Calculations on lanthanum tin telluride (La4SnTe3) in I4/mmm, tetragonal with r2SCAN+rVV10 yield a lowest plasmon excitation energy of 10.65 eV and a hyperbolic window width of 0.00 eV. Calculations on Tm on the La site (Tm_{La}) in LaV2O6(IO3) in Pbcm, orthorhombic (in equilibrium with the host's decomposition products) with r2SCAN with HSE06 band edges yield a charge-state 0 formation energy (E_F at the VB maximum) of 0.66 eV.